DFT results

According to r²SCAN, ordered In₀.₂₅Ga₀.₇₅P₀.₂₅Sb₀.₇₅ (space group P3m1) (uniaxial strain ε = -1% along [11̄00]) has a density of electronic states g(E) within roughly 0.2 eV on either side of the Fermi level of 0.064 states/eV per atom, a strain energy of 0.677 meV/atom and a uniaxial stress σ (positive in tension) of -0.776 GPa.
At the HSE06 level, Cd₃Hg₂MgS₆ (space group P3m1) shows a calculated minimum direct band gap of 1.344 eV.
According to r²SCAN+SOC, BaLaAgS3 (space group Cmcm) (+3% uniaxial strain along [001]) has a volume per atom of 26.8 Å^3/atom.
At the BEEF-vdW level, CSe₂TaTi (space group P3m1) shows a B0 of 38 GPa.